Computed values

Within HSE06, the point defect Sn(Y) in cubic Y2O3 (charge 0, spin 1/2, on the Y site with 6 O at a mean 2.28 Å, about S6 symmetry, nucleus: Y with 6 O at 2.25 to 2.33 Å, 4.0 Å from the atom with the most spin, mean of 6 alike) (remark: this charge is never the stable one; the isotropic part lacks core polarization) is found to have a ⁸⁹Y isotropic hyperfine coupling constant of -3.38 MHz and an anisotropic ⁸⁹Y hyperfine parameter b (A∥ = a + 2b) of -0.28 MHz.
Within rev-vdW-DF2, the reaction N2H4* → 2 NH2* on Mo(321) precovered with 1.2 PhEt per nm² (1.67 nm² cell, PhEt: ethylbenzene) (remark: this method missed its lab check on clean surfaces' barriers) is found to have a reaction barrier measured from the adsorbed reactant of 0.15 eV and a reverse activation barrier from the separately adsorbed products of 3.70 eV.
The point defect Rh(Ta) in TaN [P-62m] (most stable of the symmetry-inequivalent sites, chemical-potential limits from the pure elements or the onset of spontaneous vacancies, other compounds neglected) was studied in optB86b-vdW on r2SCAN geometries (remark: not checked against measurements; may not be converged with the cell's size), where its dissolution energy of Rh from bulk Rh (Ta-rich) equals 3.30 eV and its dissolution energy of Rh from bulk Rh (N-rich) equals 0.62 eV.
SiH(NMe2)3 adsorbed on hydroxylated wurtzite ZnO(0001), with 5.6 bridging OH per nm² (coverage 0.92 × 10¹⁴ cm⁻², molecular state) was studied in r2SCAN+rVV10 (remark: not checked against measurements; the slab has an unscreened polarization field; a bond of the surface opens), where its ΔE_ads (negative means binding) equals -1.77 eV.
Within r2SCAN, Ga at the Σ9 symmetric tilt grain boundary with [1-10] tilt axis and (221) habit plane in fcc Cu (one impurity atom per 0.77 nm²) (remark: not checked against measurements) is found to have an E(solute at its most stable site on either fracture surface) − E(solute on a substitutional site in bulk Cu) of -0.47 eV.
Within r2SCAN on r2SCAN+rVV10 geometries, an O atom (in C2F3O2; bonded to C, and to Ga of the surface; one of 2 alike) of the adsorbed product of the step OH* + CF3COOH → O2CCF3* + H2O on OH-terminated β-Ga2O3(010) with 5.8 terminal and 5.8 bridging hydroxyls per nm² (0.73 nm⁻² coverage) (remark: the product may have lower forms) is found to have an initial-state Bader charge of O (no core hole) of -1.18 e, a Bader charge on core-ionised O, counting the hole's positive charge of -0.69 e, an adsorbate's uptake of Bader electrons in response to core ionisation (overstates the charge transfer) of 0.17 and a range (max − min) of O 1s shifts over like atoms in the initial-state approximation of 0.13 eV.
The reaction O-H* + O-Sn(iPr)(NMe2)2* → (O)2Sn(iPr)(NMe2)* + HNMe2 (later ligand exchange; following O-H* + Sn(iPr)(NMe2)3 → O-Sn(iPr)(NMe2)2* + HNMe2; the grafted Sn is bonded to one O of the surface) on SiO2 (amorphous, OH coverage 4.1 nm⁻²) (calculated in a cell of 1.45 square nanometers) was studied in r2SCAN+rVV10 (remark: one patch of a glass that a learned potential made), where its TS bond length of the new H-N bond equals 1.06 Å, its TS bond length of the new Sn-O bond equals 2.89 Å, its TS bond length of the scissile O-H bond equals 1.62 Å and its TS bond length of the scissile Sn-N bond equals 2.18 Å.
the wet-etch step in which aqueous OH⁻ breaks the Si-Ge bond of the SiGe cluster model Si(GeH3)(OH)2-GeH3 (extra explicit waters: 6, etchant: 1 M, mechanism: associative) was studied in PBE0-D3(BJ)/SMD//B3LYP-D4 (remark: this method missed its lab check), where its Gibbs free energy of association of the separated reactants into the reactant complex at 25 °C equals -28.2 kJ/mol, its ΔG_TS1 referenced to the separate reactants (Si–O bond making and H transfer, T = 25 °C) equals 34.6 kJ/mol, its Gibbs energy change from the separated reactants to the first intermediate (adduct) at 25 °C equals 5.2 kJ/mol, its ΔG_TS2 relative to the free reactants (Si-Ge breaking, T = 25 °C) equals 7.5 kJ/mol, its ΔG of the second intermediate vs. separated reactants (bond broken, new group bound to the center, 25 °C) equals -32.8 kJ/mol and its G_rel of the 3rd TS (H transfer, T = 25 °C, zero at separated reactants) equals -26.9 kJ/mol.
Within PBEsol ΔSCF on r2SCAN+rVV10 geometries, a surface Al atom (bonded to 3 N, and to Cl of the adsorbate; 0.1 Å below the adsorbate-free surface's top heavy atom; one of 2 alike) beside intact adsorbed Si2Cl6 on clean AlN(10-10) (1.08 nm⁻² coverage) (remark: its lab check passed, but had no case like this; its calibration, in a metal, may not carry over; at best metastable, as a reacted form is lower) is found to have a binding energy Eb of the aluminum 2p3/2 level with respect to the vacuum level of the surface without adsorbates (calibrated to one measured line) of 78.13 eV.
an extra C atom in amorphous Ta75Si25 (in one cell, at the highest saddle of the easiest endless path, with nearby atoms Ta 2.02, Ta 2.05, Ta 2.11, Ta 2.30, Ta 2.33 Å away, without zero-point energy) was studied in RPBE on rescaled r2SCAN geometries (remark: not checked against measurements; the glass itself settled at a site, which makes this unsure; a most stable site has a host atom moved to another place, and a lower one may have been missed; for H in metallic glasses such barriers are mostly above the measured ones; a learned potential made the glass), where its activation energy for diffusion Qd equals 2.38 eV.
adsorbed Al(CH3)2 on iPr-amd-precovered (1.2 nm⁻²) Al/Ni-terminated NiAl(110) (1.64 nm² cell, iPr-amd: N,N'-diisopropylacetamidinate) was studied in rev-vdW-DF2, where its nearest surface Ni distance from adsorbate Al equals 2.53 Å, its shortest Al_ads–Al_surf distance equals 2.90 Å, its d(Al–C) in the adsorbate equals 2.00 Å and its d(C–H) in the adsorbate equals 1.10 Å.
Within r2SCAN on HSE06 geometries, Ga on Al's site next to Y on Al's site in alpha-Al2O3 [R-3c] (charge -1, spin 1/2, about C1 symmetry, nucleus: O with 3 Al at 1.83 to 1.97 Å and 1 Ga at 1.88 Å, 1.88 Å from the atom with the most spin) (remark: this charge is never the stable one; in a test radical the isotropic part was over 25% off the all-electron value) is found to have a ¹⁷O Fermi contact term of -59.8 MHz and an A_dip(¹⁷O) (A∥ = A_iso + 2A_dip) of -5.70 MHz.
An O atom (bonded to 2 In and 2 Zn; 3.76 Å from the defect) at interstitial H (charge +1; as a hydroxyl; nearest metals Zn at 2.3 Å, Zn at 2.5 Å, Zn at 2.5 Å, Zn at 2.5 Å and In at 2.6 Å) in indium zinc oxide (amorphous, 1 In per 3 Zn) was studied in r2SCAN (remark: not checked against measurements; a learned potential made the glass; without the cell's charged background, about 0.2 eV higher per unit of positive charge; with the core hole its sign may differ), where its O 1s BE shift (initial state only) vs. mean O BE of the defect-free film equals -0.52 eV and its initial-state contribution to the O 1s binding energy shift, referenced to the same atom with no defect present equals 0.09 eV.
The reaction Ga(CH3)3(g) + H* → Ga(CH3)2* + CH4(g) (exchange with a surface group; the two bonds swap partners) at a surface Si atom on hydrogen-passivated silicon (111) surface (cell cross-section 1.15 nm² parallel to the surface) was studied in transition-state theory on HSE06-D3(BJ)//r2SCAN+rVV10 (remark: not checked against measurements), where its log10 k (s⁻¹) for barrier crossing from the adsorbed state, 800 °C equals 6.2 and its log10 k (s⁻¹) for barrier crossing from the adsorbed state, 1000 °C equals 7.0.
Within rev-vdW-DF2, cyclo[C(O)CHCH2CHCHCHCHCH]_ad + O_ad → cyclo[C(O)CCH2CHCHCHCHCH]_ad + OH_ad on the (100) surface of Rh (remark: this method missed its lab check) is found to have an activation energy relative to the separately adsorbed reactants of 0.99 eV.
Within r2SCAN, the N(i)–Nb(Hf) pair in monoclinic HfO2 (charge-state-specific ground-state geometry) (remark: not checked against measurements) is found to have a minimum principal component of the elastic dipole tensor, charge state +2, Fermi level at the valence band maximum (positive for expansion) of -4.6 eV, an intermediate principal value of the force dipole tensor (elastic dipole, positive for dilation of the crystal) in the +2 charge state, EF at the valence band top of 4.5 eV and a maximum principal elastic dipole, charge +2, EF − E_VBM = 0 (positive for expansion) of 7.9 eV.
Within ωB97X-D3(BJ), gas-phase ligand exchange between ZrH3Cl and AlH3 to form ZrH4 and AlH2Cl is found to have a length of the first reactant's zirconium–chlorine bond undergoing reaction of 2.31 Å, a MBO of the reacting Zr–Cl bond in reactant 1 of 1.12, a Hirshfeld partial charge on the Zr atom of the first reactant of 0.70 e, a length of the reacting Al–H bond in the second reactant of 1.59 Å, a Mayer bond order of the reacting Al-H bond in the second reactant of 0.95 and a net atomic charge of Al in the second reactant from Hirshfeld analysis of 0.49 e.
Within HSE06 on r2SCAN geometries, Ge_In at the In core of the 90° Shockley partial dislocation in InP [F-43m] (Burgers vector 1/6⟨112⟩, line along ⟨110⟩, glide plane (111), core structure: glide set, with the double-period reconstruction, one defect per 16.7 Å of line) (remark: the same calculation in r2SCAN missed its lab check in Si; includes the potential of a charged line, which depends on the cell) is found to have a segregation energy to the dislocation for charge state +1, sign chosen so that positive means attraction of 0.93 eV.
a shorted capacitor of wurtzite Al0.67Sc0.33N (0001) between Mo(110) electrodes (8 cation planes thick, ordered alloy with zigzag chains of the rarer cation, bcc Mo strained to fit the film, single domain, with Mg in place of all the outermost cations at its top interface, polarized away from the top interface, planes counted from the interface that the polarization points away from) was studied in r2SCAN+rVV10 (remark: not checked against measurements), where its N(EF) in cation plane 1 equals 0.011 per eV per cation, its N(EF) in cation plane 2 equals 0.0013 per eV per cation, its N(EF) in cation plane 3 equals 0.00025 per eV per cation, its N(EF) in cation plane 4 equals 6.2e-05 per eV per cation, its N(EF) in cation plane 5 equals 0.00024 per eV per cation and its N(EF) in cation plane 6 equals 0.0013 per eV per cation.
Within optB88-vdW//rev-vdW-DF2, chd(ads) → cyclo[CH2CHCHCHCHCH](ads) + H(ads) on Cl-precovered Ru(0001) (5.9 Cl per nm²) (1.02 nm² cell, chd: 1,3-cyclohexadiene) (remark: not checked against measurements) is found to have a reaction energy for separately adsorbed reactants and products of -0.32 eV.
Within HSE06, the Y(Hf)–W(Hf) pair in HfZrO4 [Pc] (alloy with ordered site occupancies, energetically preferred defect structure taken separately for each charge) (remark: the supercell may bias an open shell's anisotropy; not checked against measurements) is found to have an ε(+1/0) − E_VBM at ΔV/V = -1.5% (hydrostatic) of 3.272 eV, an ε(+1/0) − E_VBM at ΔV/V = +1.5% (hydrostatic) of 3.281 eV, a (+1/0) charge transition level above the VBM at -2% biaxial strain in the (001) plane of 3.242 eV, a thermodynamic transition level ε(+1/0) relative to the valence band maximum, uniaxial stress along [100] giving -1% strain of 3.226 eV and a thermodynamic transition level ε(+1/0) relative to the valence band maximum, uniaxial stress along [100] giving +1% strain of 3.314 eV.
Within r2SCAN on HSE06 geometries, the point defect Y(Zr) in monoclinic ZrO2 [P21/c] (charge +1, spin 1, about C1 symmetry, nucleus: O with 3 Zr at 2.09 to 2.40 Å and 1 O at 2.26 Å, 2.68 Å from the atom with the most spin) (remark: a lower, rearranged state exists) is found to have a quadrupolar coupling constant χ of oxygen-17 of -6.70 MHz and an atomic spin population (Voronoi partitioning) of 0.530 electrons.
An O atom (bonded to 2 Si at 1.62 to 1.64 Å with an angle of 153°; 1.9 Å from the defect's centre; 1.0 Å into the amorphous SiO2 from the interface) at a Si vacancy (charge -1; spin moment 1 μB; 0.9 Å into the Si from the interface) in a stack of SiO2/Si(111) stack was studied in PBEsol ΔSCF on HSE06 geometries (remark: atoms' shifts narrowly missed their lab check; one small model of the interface; the mean of any spin-split line; the carrier is trapped on other atoms nearby), where its core-level shift (CLS) of O 1s from its mean binding energy inside the pristine (defect-free) amorphous SiO2 equals -1.17 eV.
The Va(N)–Mg(B) pair in c-BN (charge +1, spin 1/2, about C3v symmetry, nucleus: B with 3 N at 1.48 to 1.49 Å, with the most spin, mean of 3 alike) was studied in PBEsol on HSE06 geometries, where its isotropic ¹¹B hyperfine coupling constant equals 7.27 MHz, its dipolar hyperfine coupling T of ¹¹B (A∥ = a_iso + 2T) equals 9.77 MHz, its e²qQ/h for ¹¹B equals 3.05 MHz and its atomic spin population (Voronoi partitioning) equals 0.154 electrons.